Simulation summary

Compound & Case & Theory & Shortest Ir–Se bond length, q = +1 [angstrom] & off-centre displacement of the Ir atom at charge +1 [angstrom] \\
\hline
clausthalite (lead monoselenide) & iridium replacing lead (Ir_Pb) & r²SCAN+rVV10 & 2.56 & 0.01 \\